DFT results

Compound  Space group  Case  Functional  Remark  Result
monoclinic Hf15B3C2N10  Cm  widely separated impurity pair  rev-vdW-DF2  -  density of states within about 0.4 eV of the Fermi level 0.225 states/eV per atom
orthorhombic VCoO4  Cmcm  arsenic atom occupying an oxygen lattice site (2-fold site), site fraction 1/24  r2SCANh  -  theoretical widest gap near the Fermi level 1.942 eV; theoretical gap between filled and empty levels 1.942 eV; net spin moment of the cell 9 μB; largest spin moment on one atom 2.665 μB
ZrPd5In4  P4/mmm  -  PET-MAD-S 1.6 (machine-learned potential)  -  energy of formation -0.59 eV per atom
cubic AlCr4W  F-43m  antimony atom occupying a chromium lattice site, site fraction 1/16  SCAN  doubtful: it includes the strain energy of another functional's geometry  substitution energy 1.98 eV
NiCuAl2  P4/mmm  (110) surface, 8.2 Å film  hybrid DFT (HSE06)  -  density of states within about 0.2 eV of the Fermi level 0.258 states/eV per atom
tetragonal Ba5O4(100)  I4/m  8.7-Å-thick slab  DFT (r2SCAN)  -  surface energy 0.36 J/m²
tetragonal CuBaAsS4  I-4  neutral native sulfur interstitial, 28-atom host supercell  DFT (r2SCAN)  -  largest shift of a host atom 1.762 Å
Rh3Sn4  R-3m  Ag substituting for Rh (next to 2 Rh and 6 Sn), 1 in 12  hybrid DFT (HSE06)  -  substitution energy 0.97 eV
triclinic Bi2MgF12  P-1  -  r2SCAN+D4  doubtful  hole mass (harmonic mean over directions) 6.089 m_e
tetragonal NbFr2SeBr5  I4mm  -  hybrid DFT (HSE06)  -  mean electron mass 1.75 electron masses
triclinic Be2GeSiAs2P2  P1  -  SCAN  -  energy of mixing from Be2GeSiP4 and Be2GeSiAs4 in the I-4 structure 3.499 meV/atom
tetragonal ZnRu5Nb4(110)  P4/mmm  8.9-Å-thick slab  hybrid DFT (HSE06)  doubtful  density of states within about 0.2 eV of the Fermi level 0.458 states/eV per atom
trigonal Sn3Cu8Sc  P3m1  neutral copper monovacancy (site 3 of 4), 36-atom supercell, elemental reference states  r2SCAN+SOC  doubtful: it includes the strain energy of another functional's geometry  defect formation energy 0.69 eV
hexagonal Sc2NS(11-20)  P6_3/mmc  8.3-Å-thick slab  PET-MAD-S 1.6 (machine-learned potential)  -  surface energy 1.76 J/m²
Ni3PtPd3Al  C2/c  -  hybrid DFT (HSE06)  -  spin polarisation near the Fermi level -22.03 %; largest spin moment on one atom 1.103 μB
TiNi4Al5  P4/mmm  Ag substituting for Ni (site 2 of 2), 1 in 16  DFT (PBEsol)  -  density of states within about 0.4 eV of the Fermi level 0.496 states/eV per atom
orthorhombic Rh5Ir3  Pmm2  neutral iridium monovacancy (site 1 of 2), Rh-rich environment, 32 atoms per supercell  DFT (r2SCAN)  -  defect formation energy 1.85 eV
tetragonal AlAu2Ti  P4/mmm  -  DFT-LDA  -  net moment 0.00 μB per atom
monoclinic ZrCu3NaTeSeS2  Cm  -  DFT (r2SCAN)  -  bulk modulus 41 GPa
monoclinic CdNa2SiSe3S  Cm  -  hybrid DFT (HSE06)  -  energy of mixing from Na2CdSiSe4 and Na2CdSiS4 in the I-42m structure 0.835 meV/atom
triclinic Pd4Rb5K3S4Se4  P1  -  MACE-MPA-0+D3(BJ) (machine-learned potential)  -  volume 26.4 Å³ per atom
MoW2Ta  -  (010)-oriented slab, thickness: approx. 11 Å, indexing: ordered cell  DFT (r2SCAN)  -  density of states within about 0.2 eV of the Fermi level 0.582 states/eV per atom
tetragonal Al2CO(110)  I-42d  7.8-Å-thick slab  LAK  doubtful: it includes the strain energy of another functional's geometry  surface energy 2.03 J/m²
tetragonal MnCr4AgSe8  I-4m2  sulfur atom occupying a selenium lattice site (next to 3 Cr and 1 Mn), site fraction 1/16  DFT (PBEsol)  -  density of states within about 0.4 eV of the Fermi level 0.281 states/eV per atom; spin polarisation near the Fermi level 88.07 %; net spin moment of the cell 32 μB; largest spin moment on one atom 3.989 μB
hexagonal ZrHfAsP  P6_3mc  antimony atom occupying a phosphorus lattice site, site fraction 1/8  PET-OMAD-S (machine-learned potential)  -  substitution energy 2.57 eV
TaCu2  P6/mmm  -  hybrid DFT (HSE06)  -  theoretical band gap 0.00 eV
rhombohedral CrV3Zr2  R-3m  tantalum atom occupying a zirconium lattice site, site fraction 1/8  vdW-DF2  -  density of states within about 0.4 eV of the Fermi level 1.334 states/eV per atom
Ta2MoO6  P42/mnm  (001) surface, 12.8 Å film  DFT (PBEsol)  -  work function 3.81 eV
monoclinic Pt5Ge(110)  C2/m  8.9-Å-thick slab  hybrid DFT (HSE06)  -  work function 5.44 eV
WAlGe  I4mm  -  DFT (r2SCAN)  -  density 10.47 g/cm³; mean distance to the nearest neighbour 2.681 Å; mean distance from Ge to its 10 nearest neighbours 2.719 Å; mean distance from Al to its 10 nearest neighbours 2.733 Å
tetragonal HfSiO4(110)  I4_1/amd  9.3-Å-thick slab  DFT-LDA  doubtful: it includes the strain energy of another functional's geometry  surface energy 1.65 J/m²
hexagonal SnAl5Sr5  P-6m2  neutral strontium monovacancy (16-fold site), 44-atom supercell, elemental reference states  DFT (PBEsol)  -  defect formation energy 1.77 eV